Simulation summary

Task: estimate the HSEsol result for Tl24Hg7BeBr40 (space group I-4m2).
Answer: calculated energy gap including spin-orbit interaction 2.55 eV, crystallographic density D_x 6.97 g/cm^3 and formation energy with respect to competing phases 20 meV atom⁻¹

Task: estimate the PBE0 result for PbZr15O32 (space group P1).
Answer: volume per atom 11.8 Å³ per atom